Calculated properties

## clean Ru(0001), reaction [C6H15O3Si]* + HfCl4 → Cl* + [C6H15O3Si]HfCl3* at a full inhibitor layer of trimethoxy(propyl)silane (bound by Si(nPr)(OMe)3 → SiC6H15O3* + ½ H2; 1.9 per nm²), surface cell area 1.57 nm², p = 10 Pa
transition-state theory on optB88-vdW//r²SCAN+rVV10 results
remark: not checked against measurements; from a constrained structure, not a true saddle; other bonds change too; the product can fall back, so it assumes a further step that takes 1 s; with estimated vibrations
log10 of the net rate per site in s⁻¹, ignoring competing reactions (150 °C): -3.8
log10 of the net rate per site in s⁻¹, ignoring competing reactions (250 °C): -5.6
log10 of the net rate per site in s⁻¹, ignoring competing reactions (350 °C): -6.8

## LaAlO₃ in non-crystalline form, reaction La-O + NH3 → La-NH2 + H-O of one molecule with one La-O bond, at one 2.37 Å bond picked for a low product, with the attacked La bonded to 6 O, and the leaving O to 4 La at angles of 96°, 115° and 138° to the bond
r²SCAN on r²SCAN+rVV10 geometries results
remark: barely checked against measurements; a learned potential made the glass; other bonds change too; probably about 0.2 eV too low, to judge by coupled cluster on molecules; the search is unsure in glasses with a metal; the attacked bond doesn't fully break
transition-state energy (relative to the free gas and the empty glass): 1.18 eV

## amorphous In-Ga-O with In:Ga = 1:2, Ga atom (bonded to 6 O; 2.85 Å from the defect) at interstitial H (charge -1; as H on metal; nearest metals Ga at 1.8 Å, In at 1.9 Å, In at 2.7 Å, Ga at 2.9 Å and Ga at 3.4 Å)
r²SCAN results
remark: such values missed their lab check; a learned potential made the glass; usually not the lowest form at this charge
quadrupole coupling C_Q of ⁷¹Ga: 29.2 MHz
field-gradient asymmetry η: 0.14

## decomposition of adsorbed Ta(NH₂)Cl₂ to adsorbed Ta(NH)Cl₂ and adsorbed H on the nitrogen-terminated (101̄1) face of ε-TaN
rev-vdW-DF2 results
N-H distance in the transition state (breaking bond): 1.33 Å
magnitude of the transition state's imaginary frequency (rigid slab): 1177 cm-1
net Bader charge on the adsorbate in the transition state: -0.34 e
zero-point correction to the forward barrier: -0.20 eV

## (314̄1) twin-matrix interface in HCP osmium
PBEsol + Landauer transport results
remark: the same calculation in r2SCAN missed its lab check
specific resistance: 1.52 fΩ m²
mean electron reflection probability: 64.6 %
Landauer conductance per area: 0.4241 ×10¹⁵ S/m²

## Cu [Fm-3m], interstitial N at the extrinsic stacking fault on (111)
r²SCAN results
remark: not checked against measurements
segregation energy (on the lowest site in the fault, negative if bound): -0.152 eV

## diamond (carbon), lattice vacancy neighboring a lattice vacancy, lowest-energy configuration for each charge state
r²SCAN results
remark: the spin is unsure
transition level above valence band (0/-1): 1.83 eV
pressure coefficient of the transition level's height above the valence band (0/-1): -1 meV/GPa
pressure coefficient of the transition level's depth below the conduction band (0/-1): 7 meV/GPa

## Si(100)-(2×1), with one H on each dimer atom, etch step (*Si)SiH3 + H(g) → *Si• + SiH4(g) (H• breaking the last Si-Si back bond; once the site has reacted with 2 H2), 1.18 nm² cell
rev-vdW-DF2//r²SCAN+rVV10 results
remark: r2SCAN+rVV10 missed its lab check on barriers; no saddle was found; semilocal DFT tends to lower or remove radicals' barriers
overall barrier (largest rise from any state to a later one, desorption included): 0.26 eV

## 180° (010) wall between ferroelectric domains of Pca21 orthorhombic ZrO₂, with polar layers in register and the tetragonal pattern intact, strained -1% biaxially in the plane normal to the polar axis
GGA-PBEsol results
remark: not checked against measurements
change in polarization across the wall (with oxygen staying in its cation tetrahedron): 115.4 μC/cm²

## am-InGaZnO₄, In atom (bonded to 6 O; 3.96 Å from the defect) at an O vacancy holding one H (charge -1; as H on metal; the missing O was bonded to 1 In, 1 Ga and 1 Zn; nearest metals Ga at 1.4 Å, In at 1.7 Å, Zn at 2.2 Å, Zn at 3.3 Å and In at 3.5 Å)
r²SCAN results
remark: not checked against measurements; a learned potential made the glass; metals trap two of the electrons, and in HSE06 such forms are almost never as stable as charge +1; without the cell's charged background, about 0.2 eV higher per unit of positive charge; with the core hole its sign may differ
initial-state In 1s binding-energy shift (relative to its element's mean in the defect-free film): -0.11 eV
initial-state In 1s binding-energy shift (relative to the same atom without the defect): -0.01 eV

## Σ7 (321) symmetric tilt boundary about [1̄11] in CsCl-type NiAl with chlorine in place of nickel, segregant areal density 1.09 nm^-2
r²SCAN results
shortest Cl-Al distance: 2.26 Å
shortest Cl-Ni distance: 2.32 Å
Bader charge of the Cl solute: -1.06 e
expansion normal to the boundary, relative to the clean one: 0.19 Å

## gas-phase electron-impact dissociative ionization e + TiOBr₂ → TiBr₂⁺ + O + 2e
PBE0-D3(BJ)//ωB97X-D3(BJ) results
remark: not checked against measurements
thermochemical threshold energy at 0 K: 14.24 eV